When amorphous Ga₀.₁₅Ge₀.₂₉S₀.₅₆ is calculated with r2SCAN+D3 (remark: a learned potential made the glass), the formation energy is -0.396 eV/atom.

When amorphous Si–B–C–N (8 at.% Si, 30 at.% B, 35 at.% C and 27 at.% N, density 2.803 g/cm³) is calculated with r2SCAN+rVV10 (remark: a learned potential made the glass), the Young's modulus is 354 GPa, the mean coordination is 3.43, the mean bond length is 1.564 Å, the formation energy is -0.237 eV/atom and the pressure is 5.0 GPa.

We ran r2SCAN with HSE06's shift on amorphous H34C31Si20N15 at 2.507 g/cm³ (remark: a learned potential made the glass; this method failed a lab check: refractive index) and found that its refractive index at 633 nm is 2.148.

We ran r2SCAN with HSE06's shift on amorphous Zr₀.₅₁Pb₀.₂₉Ti₀.₂O₁.₇₁ (remark: a learned potential made the glass) and found that its calculated Tauc gap is 3.89 eV and its refractive index at 633 nm is 2.248.

We ran DFT (r2SCAN) on amorphous Zr65Cu35 (remark: a learned potential made the glass) and found that its density is 7.070 g/cm³, its mean coordination is 12.2, its mean bond length is 3.004 Å and its formation energy is -0.00661 eV/atom.

We ran r2SCAN with HSE06's shift on amorphous Hf62Al38 oxynitride with 50% N (remark: a learned potential made the glass) and found that its calculated Tauc gap is 3.55 eV and its refractive index at 633 nm is 2.286.

We ran DFT (r2SCAN) on amorphous Ge₀.₁₅Sb₀.₂₆Te₀.₀₉Se₀.₅ (remark: a learned potential made the glass) and found that its static dielectric constant is 19.2.

We ran r2SCAN with HSE06's shift on amorphous silicon boron lanthanum oxynitride (B/(Si+B+La) = 0.39, La/(Si+B+La) = 0.08, N/(N+O) = 0.45) (remark: a learned potential made the glass) and found that its refractive index at 633 nm is 1.748.

When amorphous Sn₀.₅Si₀.₃W₀.₂O₂.₂ is calculated with r2SCAN+rVV10 (remark: a learned potential made the glass), the mean coordination of the cations is 5.02, the mean bond length is 1.903 Å and the formation energy is -2.14 eV/atom.

We ran DFT (r2SCAN) on amorphous Ge40S48Se12 (remark: a learned potential made the glass) and found that its static dielectric constant is 11.3.

We ran r2SCAN+rVV10 on amorphous Si₀.₅₆Al₀.₃₂Zr₀.₁₂O₁.₈₄ (remark: a learned potential made the glass) and found that its density is 2.777 g/cm³, its Young's modulus is 84.6 GPa, its mean coordination of the cations is 4.28, its mean bond length is 1.747 Å and its formation energy is -3.08 eV/atom.

When amorphous Zn80In20 oxide is calculated with r2SCAN+rVV10 (remark: a learned potential made the glass), the density is 5.918 g/cm³, the Young's modulus is 94.3 GPa, the mean coordination of the cations is 4.39, the mean bond length is 2.024 Å and the formation energy is -1.58 eV/atom.

When amorphous Si₀.₆₉La₀.₂₁Al₀.₁O₁.₈₄₅ is calculated with r2SCAN with HSE06's shift (remark: a learned potential made the glass), the refractive index at 633 nm is 1.631.

We ran DFT (r2SCAN) on amorphous Hf₀.₅₉Ti₀.₂₄Ta₀.₁₇O₂.₀₈₅ (remark: a learned potential made the glass) and found that its static dielectric constant is 20.5.

We ran r2SCAN+rVV10 on amorphous H37C28Si20N15 at 2.577 g/cm³ (remark: a learned potential made the glass) and found that its Young's modulus is 213 GPa, its mean coordination is 3.72, its mean bond length is 1.732 Å, its formation energy is -0.239 eV/atom and its pressure is 12 GPa.

When amorphous Ga₀.₁₃Ge₀.₂₅Se₀.₆₂ is calculated with DFT (r2SCAN) (remark: a learned potential made the glass), the static dielectric constant is 11.2.

When amorphous Si₀.₄Se₀.₃₂S₀.₂₈ is calculated with r2SCAN with HSE06's shift (remark: a learned potential made the glass), the refractive index at 1550 nm is 2.102.

We ran r2SCAN with HSE06's shift on amorphous La50Ti38Zr12 oxide (remark: a learned potential made the glass) and found that its calculated Tauc gap is 4.52 eV and its refractive index at 633 nm is 2.149.

When amorphous aluminum silicon oxynitride (Si/(Al+Si) = 0.41, N/(N+O) = 0.45) is calculated with r2SCAN+rVV10 (remark: a learned potential made the glass), the density is 3.001 g/cm³, the Young's modulus is 176 GPa, the mean coordination of the cations is 4.20, the mean bond length is 1.792 Å and the formation energy is -2.18 eV/atom.

We ran r2SCAN with HSE06's shift on amorphous Si₀.₅B₀.₂₅K₀.₂₅O₁.₅ (remark: a learned potential made the glass) and found that its calculated Tauc gap is 6.72 eV and its refractive index at 633 nm is 1.478.

When amorphous B₀.₂₆C₀.₅N₀.₂₄ (density 3.153 g/cm³) is calculated with r2SCAN+rVV10 (remark: a learned potential made the glass), the Young's modulus is 629 GPa, the mean coordination is 3.69, the mean bond length is 1.530 Å, the formation energy is 0.0498 eV/atom and the pressure is 16 GPa.

When Zr₀.₇₃Co₀.₀₈B₀.₁₉ glass is calculated with DFT (r2SCAN) (remark: a learned potential made the glass), the density is 6.462 g/cm³, the mean coordination is 11.8, the mean bond length is 2.976 Å and the formation energy is -0.127 eV/atom.

When Co₀.₅₄Ni₀.₂₆B₀.₂ glass is calculated with DFT (r2SCAN) (remark: a learned potential made the glass), the density is 8.387 g/cm³, the mean coordination is 12.1, the mean bond length is 2.393 Å and the formation energy is 0.0182 eV/atom.

We ran r2SCAN+rVV10 on amorphous Si₀.₆₃B₀.₂₁K₀.₁₆O₁.₆₅₅ (remark: a learned potential made the glass) and found that its density is 2.190 g/cm³, its Young's modulus is 48.6 GPa, its mean coordination of the cations is 4.29, its mean bond length is 1.907 Å and its formation energy is -2.83 eV/atom.